hexagonal Be16Sc6Si7 (P-6) | a learned potential, harmonic, on a structure that the potential relaxed and DFT didn't | MLIP-predicted lowest ω_opt(Γ) (< 0 if imaginary): 65 cm⁻¹ | highest Γ-point phonon frequency without LO-TO splitting (machine-learning potential): 680 cm⁻¹ | lowest phonon frequency at cell-doubling wavevectors from a machine-learning potential (negative if imaginary): 32 cm⁻¹ | wavenumber of the largest imaginary mode from a machine-learned force field (written as negative, 0 if absent): 0 cm⁻¹ | highest phonon frequency from a machine-learned interatomic potential: 691 cm⁻¹ | average phonon frequency from a machine-learning interatomic potential: 390 cm⁻¹
tetragonal MgO2Te2U2 (P-4m2) | PET-OMat, harmonic (on a structure that the potential relaxed and DFT didn't) | MLIP-predicted lowest ω_opt(Γ) (< 0 if imaginary): 53 cm⁻¹ | highest Γ-point phonon frequency without LO-TO splitting (machine-learning potential): 383 cm⁻¹ | lowest phonon frequency at cell-doubling wavevectors from a machine-learning potential (negative if imaginary): 7 cm⁻¹ | wavenumber of the largest imaginary mode from a machine-learned force field (written as negative, 0 if absent): 0 cm⁻¹ | highest phonon frequency from a machine-learned interatomic potential: 418 cm⁻¹ | average phonon frequency from a machine-learning interatomic potential: 166 cm⁻¹
monoclinic ordered Hg0.5Cd0.5O (Cm) | PET-MAD, harmonic (on a structure that the potential relaxed and DFT didn't) | MLIP-predicted lowest ω_opt(Γ) (< 0 if imaginary): -15 cm⁻¹ | highest Γ-point phonon frequency without LO-TO splitting (machine-learning potential): 721 cm⁻¹ | lowest phonon frequency at cell-doubling wavevectors from a machine-learning potential (negative if imaginary): -15 cm⁻¹ | wavenumber of the largest imaginary mode from a machine-learned force field (written as negative, 0 if absent): -15 cm⁻¹ | highest phonon frequency from a machine-learned interatomic potential: 721 cm⁻¹
tetragonal Na3O13W4 (I4/mmm) | a learned potential, harmonic, on a structure that the potential relaxed and DFT didn't | MLIP-predicted lowest ω_opt(Γ) (< 0 if imaginary): 46 cm⁻¹ | highest Γ-point phonon frequency without LO-TO splitting (machine-learning potential): 1049 cm⁻¹ | lowest phonon frequency at cell-doubling wavevectors from a machine-learning potential (negative if imaginary): -120 cm⁻¹ | wavenumber of the largest imaginary mode from a machine-learned force field (written as negative, 0 if absent): -120 cm⁻¹ | highest phonon frequency from a machine-learned interatomic potential: 1049 cm⁻¹
hexagonal Cd3K2RbSb3 (P-62m), element: K | a learned potential, harmonic, on a structure that the potential relaxed and DFT didn't | MLIP-predicted lowest ω_opt(Γ) (< 0 if imaginary): 32 cm⁻¹ | highest Γ-point phonon frequency without LO-TO splitting (machine-learning potential): 187 cm⁻¹ | lowest phonon frequency at cell-doubling wavevectors from a machine-learning potential (negative if imaginary): 22 cm⁻¹ | wavenumber of the largest imaginary mode from a machine-learned force field (written as negative, 0 if absent): 0 cm⁻¹ | highest phonon frequency from a machine-learned interatomic potential: 196 cm⁻¹ | average phonon frequency from a machine-learning interatomic potential: 94 cm⁻¹
rhombohedral CsHg2I5 (R32), element: Cs | a learned potential, harmonic, on a structure that the potential relaxed and DFT didn't | MLIP-predicted lowest ω_opt(Γ) (< 0 if imaginary): -9 cm⁻¹ | highest Γ-point phonon frequency without LO-TO splitting (machine-learning potential): 164 cm⁻¹ | lowest phonon frequency at cell-doubling wavevectors from a machine-learning potential (negative if imaginary): -6 cm⁻¹ | wavenumber of the largest imaginary mode from a machine-learned force field (written as negative, 0 if absent): -9 cm⁻¹ | highest phonon frequency from a machine-learned interatomic potential: 169 cm⁻¹
monoclinic BiGeO6Ta (C2/m) | PET-MAD, harmonic (on a structure that the potential relaxed and DFT didn't) | MLIP-predicted lowest ω_opt(Γ) (< 0 if imaginary): -15 cm⁻¹ | highest Γ-point phonon frequency without LO-TO splitting (machine-learning potential): 911 cm⁻¹ | lowest phonon frequency at cell-doubling wavevectors from a machine-learning potential (negative if imaginary): -69 cm⁻¹ | wavenumber of the largest imaginary mode from a machine-learned force field (written as negative, 0 if absent): -69 cm⁻¹ | highest phonon frequency from a machine-learned interatomic potential: 951 cm⁻¹
tetragonal Cs2F5Fe (P4/mmm) | a learned potential, harmonic, on a structure that the potential relaxed and DFT didn't | MLIP-predicted lowest ω_opt(Γ) (< 0 if imaginary): 54 cm⁻¹ | highest Γ-point phonon frequency without LO-TO splitting (machine-learning potential): 505 cm⁻¹ | lowest phonon frequency at cell-doubling wavevectors from a machine-learning potential (negative if imaginary): 12 cm⁻¹ | wavenumber of the largest imaginary mode from a machine-learned force field (written as negative, 0 if absent): 0 cm⁻¹ | highest phonon frequency from a machine-learned interatomic potential: 556 cm⁻¹ | average phonon frequency from a machine-learning interatomic potential: 217 cm⁻¹
tetragonal Fe2O6Re (P4_2/mnm) | PET-OMat, harmonic (on a structure that the potential relaxed and DFT didn't) | MLIP-predicted lowest ω_opt(Γ) (< 0 if imaginary): 76 cm⁻¹ | highest Γ-point phonon frequency without LO-TO splitting (machine-learning potential): 706 cm⁻¹ | lowest phonon frequency at cell-doubling wavevectors from a machine-learning potential (negative if imaginary): 58 cm⁻¹ | wavenumber of the largest imaginary mode from a machine-learned force field (written as negative, 0 if absent): 0 cm⁻¹ | highest phonon frequency from a machine-learned interatomic potential: 706 cm⁻¹ | average phonon frequency from a machine-learning interatomic potential: 334 cm⁻¹
Na2Nb3Tc3Te6 (P-6), element: Na | a learned potential, harmonic, on a structure that the potential relaxed and DFT didn't | MLIP-predicted lowest ω_opt(Γ) (< 0 if imaginary): 43 cm⁻¹ | highest Γ-point phonon frequency without LO-TO splitting (machine-learning potential): 278 cm⁻¹ | lowest phonon frequency at cell-doubling wavevectors from a machine-learning potential (negative if imaginary): 22 cm⁻¹ | wavenumber of the largest imaginary mode from a machine-learned force field (written as negative, 0 if absent): 0 cm⁻¹ | highest phonon frequency from a machine-learned interatomic potential: 281 cm⁻¹ | average phonon frequency from a machine-learning interatomic potential: 150 cm⁻¹
rhombohedral CaF2P5Si5 (R3m) | a learned potential, harmonic, on a structure that the potential relaxed and DFT didn't | MLIP-predicted lowest ω_opt(Γ) (< 0 if imaginary): 17 cm⁻¹ | highest Γ-point phonon frequency without LO-TO splitting (machine-learning potential): 554 cm⁻¹ | lowest phonon frequency at cell-doubling wavevectors from a machine-learning potential (negative if imaginary): 9 cm⁻¹ | wavenumber of the largest imaginary mode from a machine-learned force field (written as negative, 0 if absent): 0 cm⁻¹ | highest phonon frequency from a machine-learned interatomic potential: 554 cm⁻¹ | average phonon frequency from a machine-learning interatomic potential: 314 cm⁻¹
tetragonal IrLi4O4 (I4/m) | PET-OMat, harmonic (on a structure that the potential relaxed and DFT didn't) | MLIP-predicted lowest ω_opt(Γ) (< 0 if imaginary): 163 cm⁻¹ | highest Γ-point phonon frequency without LO-TO splitting (machine-learning potential): 712 cm⁻¹ | lowest phonon frequency at cell-doubling wavevectors from a machine-learning potential (negative if imaginary): -64 cm⁻¹ | wavenumber of the largest imaginary mode from a machine-learned force field (written as negative, 0 if absent): -64 cm⁻¹ | highest phonon frequency from a machine-learned interatomic potential: 712 cm⁻¹
monoclinic AgF (C2/c) | PET-MAD, harmonic (on a structure that the potential relaxed and DFT didn't) | MLIP-predicted lowest ω_opt(Γ) (< 0 if imaginary): 52 cm⁻¹ | highest Γ-point phonon frequency without LO-TO splitting (machine-learning potential): 261 cm⁻¹ | lowest phonon frequency at cell-doubling wavevectors from a machine-learning potential (negative if imaginary): 25 cm⁻¹ | wavenumber of the largest imaginary mode from a machine-learned force field (written as negative, 0 if absent): 0 cm⁻¹ | highest phonon frequency from a machine-learned interatomic potential: 323 cm⁻¹ | average phonon frequency from a machine-learning interatomic potential: 143 cm⁻¹
monoclinic B3H13Mg2 (C2) | a learned potential, harmonic, on a structure that the potential relaxed and DFT didn't | MLIP-predicted lowest ω_opt(Γ) (< 0 if imaginary): 44 cm⁻¹ | highest Γ-point phonon frequency without LO-TO splitting (machine-learning potential): 2478 cm⁻¹ | lowest phonon frequency at cell-doubling wavevectors from a machine-learning potential (negative if imaginary): 16 cm⁻¹ | wavenumber of the largest imaginary mode from a machine-learned force field (written as negative, 0 if absent): 0 cm⁻¹ | highest phonon frequency from a machine-learned interatomic potential: 2480 cm⁻¹ | average phonon frequency from a machine-learning interatomic potential: 1076 cm⁻¹
cubic ReW3 (Pm-3n) | PET-MAD, harmonic (on a structure that the potential relaxed and DFT didn't) | MLIP-predicted lowest ω_opt(Γ) (< 0 if imaginary): 103 cm⁻¹ | highest Γ-point phonon frequency without LO-TO splitting (machine-learning potential): 236 cm⁻¹ | lowest phonon frequency at cell-doubling wavevectors from a machine-learning potential (negative if imaginary): 68 cm⁻¹ | wavenumber of the largest imaginary mode from a machine-learned force field (written as negative, 0 if absent): 0 cm⁻¹ | highest phonon frequency from a machine-learned interatomic potential: 245 cm⁻¹ | average phonon frequency from a machine-learning interatomic potential: 137 cm⁻¹
tetragonal AgLaOSe (P4/nmm), element: Ag | a learned potential, harmonic, on a structure that the potential relaxed and DFT didn't | MLIP-predicted lowest ω_opt(Γ) (< 0 if imaginary): 49 cm⁻¹ | highest Γ-point phonon frequency without LO-TO splitting (machine-learning potential): 451 cm⁻¹ | lowest phonon frequency at cell-doubling wavevectors from a machine-learning potential (negative if imaginary): 35 cm⁻¹ | wavenumber of the largest imaginary mode from a machine-learned force field (written as negative, 0 if absent): 0 cm⁻¹ | highest phonon frequency from a machine-learned interatomic potential: 540 cm⁻¹ | average phonon frequency from a machine-learning interatomic potential: 185 cm⁻¹
sodalite-type Al6Ca4O13 | a learned potential, harmonic, on a structure that the potential relaxed and DFT didn't | MLIP-predicted lowest ω_opt(Γ) (< 0 if imaginary): 66 cm⁻¹ | highest Γ-point phonon frequency without LO-TO splitting (machine-learning potential): 881 cm⁻¹ | lowest phonon frequency at cell-doubling wavevectors from a machine-learning potential (negative if imaginary): 77 cm⁻¹ | wavenumber of the largest imaginary mode from a machine-learned force field (written as negative, 0 if absent): 0 cm⁻¹ | highest phonon frequency from a machine-learned interatomic potential: 924 cm⁻¹ | average phonon frequency from a machine-learning interatomic potential: 437 cm⁻¹
trigonal KNO5Pd (P3) | a learned potential, harmonic, on a structure that the potential relaxed and DFT didn't | MLIP-predicted lowest ω_opt(Γ) (< 0 if imaginary): 17 cm⁻¹ | lowest phonon frequency at cell-doubling wavevectors from a machine-learning potential (negative if imaginary): 9 cm⁻¹ | wavenumber of the largest imaginary mode from a machine-learned force field (written as negative, 0 if absent): 0 cm⁻¹ | average phonon frequency from a machine-learning interatomic potential: 468 cm⁻¹ | first phononic band gap edge ratio from a machine-learned interatomic potential (upper/lower, 1 when there is no gap): 1.21 | vibrational zero-point energy calculated with a machine learning force field: 87.0 meV/atom
rhombohedral S2SnTl (R-3m) | PET-MAD, harmonic (on a structure that the potential relaxed and DFT didn't) | MLIP-predicted lowest ω_opt(Γ) (< 0 if imaginary): 47 cm⁻¹ | highest Γ-point phonon frequency without LO-TO splitting (machine-learning potential): 204 cm⁻¹ | lowest phonon frequency at cell-doubling wavevectors from a machine-learning potential (negative if imaginary): -182 cm⁻¹ | wavenumber of the largest imaginary mode from a machine-learned force field (written as negative, 0 if absent): -208 cm⁻¹ | highest phonon frequency from a machine-learned interatomic potential: 255 cm⁻¹
tetragonal CdKSb (P4/nmm), element: K | a learned potential, harmonic, on a structure that the potential relaxed and DFT didn't | MLIP-predicted lowest ω_opt(Γ) (< 0 if imaginary): 47 cm⁻¹ | highest Γ-point phonon frequency without LO-TO splitting (machine-learning potential): 152 cm⁻¹ | lowest phonon frequency at cell-doubling wavevectors from a machine-learning potential (negative if imaginary): 20 cm⁻¹ | wavenumber of the largest imaginary mode from a machine-learned force field (written as negative, 0 if absent): 0 cm⁻¹ | highest phonon frequency from a machine-learned interatomic potential: 159 cm⁻¹ | average phonon frequency from a machine-learning interatomic potential: 100 cm⁻¹
orthorhombic Au2Cl4F2Hf (Fmmm) | a learned potential, harmonic, on a structure that the potential relaxed and DFT didn't | MLIP-predicted lowest ω_opt(Γ) (< 0 if imaginary): 18 cm⁻¹ | highest Γ-point phonon frequency without LO-TO splitting (machine-learning potential): 453 cm⁻¹ | lowest phonon frequency at cell-doubling wavevectors from a machine-learning potential (negative if imaginary): 14 cm⁻¹ | wavenumber of the largest imaginary mode from a machine-learned force field (written as negative, 0 if absent): 0 cm⁻¹ | highest phonon frequency from a machine-learned interatomic potential: 632 cm⁻¹ | average phonon frequency from a machine-learning interatomic potential: 182 cm⁻¹
TaNF (C2/m) | PET-OMat, harmonic, on a structure that the potential relaxed and DFT didn't | MLIP-predicted lowest ω_opt(Γ) (< 0 if imaginary): 17 cm⁻¹ | highest Γ-point phonon frequency without LO-TO splitting (machine-learning potential): 735 cm⁻¹ | lowest phonon frequency at cell-doubling wavevectors from a machine-learning potential (negative if imaginary): -26 cm⁻¹ | wavenumber of the largest imaginary mode from a machine-learned force field (written as negative, 0 if absent): -26 cm⁻¹ | highest phonon frequency from a machine-learned interatomic potential: 737 cm⁻¹
tetragonal CuGaMn2 (P4/nmm) | PET-OMat, harmonic (on a structure that the potential relaxed and DFT didn't) | MLIP-predicted lowest ω_opt(Γ) (< 0 if imaginary): 77 cm⁻¹ | highest Γ-point phonon frequency without LO-TO splitting (machine-learning potential): 253 cm⁻¹ | lowest phonon frequency at cell-doubling wavevectors from a machine-learning potential (negative if imaginary): 59 cm⁻¹ | wavenumber of the largest imaginary mode from a machine-learned force field (written as negative, 0 if absent): 0 cm⁻¹ | highest phonon frequency from a machine-learned interatomic potential: 269 cm⁻¹ | average phonon frequency from a machine-learning interatomic potential: 162 cm⁻¹
orthorhombic BaCl3O3Re (Pmn2_1) | a learned potential, harmonic, on a structure that the potential relaxed and DFT didn't | MLIP-predicted lowest ω_opt(Γ) (< 0 if imaginary): 36 cm⁻¹ | highest Γ-point phonon frequency without LO-TO splitting (machine-learning potential): 983 cm⁻¹ | lowest phonon frequency at cell-doubling wavevectors from a machine-learning potential (negative if imaginary): 31 cm⁻¹ | wavenumber of the largest imaginary mode from a machine-learned force field (written as negative, 0 if absent): 0 cm⁻¹ | highest phonon frequency from a machine-learned interatomic potential: 993 cm⁻¹ | average phonon frequency from a machine-learning interatomic potential: 276 cm⁻¹